Calculated properties

Formula	Method	Interior O 1s BE (depth ≈ 3 Å, vs. E<sub>vac</sub>, one-point calibration to experiment) [eV]
bare α-Al2O3(0001)	r²SCAN ΔSCF on r²SCAN+rVV10 geometries	535.34